rev-vdW-DF2 gives Bi2Pb3Te6 (R-3m) (anion: Te) a hydrolysis energy (forming H2Te) of 0.87 eV per H₂O.